DFT results

Formula, Symmetry, Method, Result
La4IrPd, "C2/c, No. 15", r2SCAN, "electrons per atom (filled shells, La 5d) 2.1; band centre from the Fermi level (filled shells, La 5d) -1.75 eV; electrons per atom (filled shells, La 4f) 0.2; band centre from the Fermi level (filled shells, La 4f) -2.15 eV; electrons per atom (filled shells, Ir 5d) 7.9; band centre from the Fermi level (filled shells, Ir 5d) -2.90 eV"
Rb3VO3Se, P21/m, r2SCAN, energy above hull 0.0 meV/atom; cohesive energy 4.38 eV/atom; density 3.74 g/cm³